Simulation summary

We ran r²SCAN+rVV10 on a film of BeTe (100) on Ba2OTe (001) and found that its work of separation per unit area is 0.543 J m-2, its shortest nearest-neighbor distance across the interface is 2.48 Å and its interface dipole is 2.46 eV.

We ran r²SCAN+rVV10 on a film of YZn (110) on Cu (110), lattice match 2 and found that its work of separation per unit area is 3.19 J m-2, its shortest nearest-neighbor distance across the interface is 2.49 Å and its ΔΦ (YZn relative to Cu) is -0.784 eV.

When a film of Au (111) on LiNbO3 (11-20) is calculated with r²SCAN+rVV10 (remark: this method failed a lab check: work of separation), the work of separation per unit area is 0.523 J m-2.

We ran r²SCAN+rVV10 on a film of MoSi2 (001) on RuO2 (110) and found that its work of separation per unit area is 3.60 J m-2, its shortest nearest-neighbor distance across the interface is 1.62 Å and its ΔΦ (MoSi2 relative to RuO2) is -0.851 eV.